Computed values

Within r²SCAN, orthorhombic Y$_3$MgRhIr$_2$Sn$_2$ (space group Amm2) is found to have a shear modulus of elasticity of 34.0 GPa, a Young's modulus of 92.7 GPa, a negative ratio of transverse to axial strain of 0.36, a crystallographic density D$_x$ of 8.94 g/cm³, an inverse volume compressibility of 112 GPa and a universal elastic anisotropy (A$_U$) of 1.5.
TlAgCeCl6 (space group P-31c) was studied in r2SCAN+rVV10 shifted to the HSE06 gap, where its refractive index perpendicular to the c axis at 589 nm equals 2.66 and its refractive index at 589 nm for light polarized along c equals 2.13.
Within r²SCAN, Ba2La3NpN6 (space group C2/m) is found to have a spontaneous magnetization of 0.081 T and a spin polarization at the Fermi level of 60 %.
Sc6PtSe2 (space group P-62m) was studied in r²SCAN, where its per-atom electron population of the occupied Sc(3d) states equals 1.9, its scandium 3d band centre (filled states only, Fermi level at zero) equals -1.69 eV, its per-atom electron population of the occupied Pt(5d) states equals 8.9, its platinum 5d band centre (filled states only, Fermi level at zero) equals -4.20 eV, its per-atom electron population of the occupied Se(4p) states equals 4.7 and its selenium 4p band centre (filled states only, Fermi level at zero) equals -5.10 eV.
Within r2SCAN+rVV10, orthorhombic Sr$_2$IrC (space group Immm) is found to have a density of states at the Fermi energy of 0.52 per eV per atom.
monoclinic C$_{11}$H$_{15}$ClN$_4$ (space group P2$_1$) was studied in r2SCAN+rVV10, where its average Bader charge of C equals 0.42 e, its average Bader charge of H equals 0.10 e, its average Bader charge of N equals -1.34 e and its average Bader charge of Cl equals -0.79 e.
Within r²SCAN, orthorhombic MnAl (space group Pmma) is found to have a mean Mn Bader volume of 15.7 Å^3 and a mean Al Bader volume of 12.4 Å^3.
monoclinic Cs$_4$Rb$_2$Zn$_2$O$_5$ (space group Cm) was studied in r²SCAN, where its NN Zn–O separation equals 1.88 Å, its NN Rb–O separation equals 2.82 Å and its NN Cs–O separation equals 2.85 Å.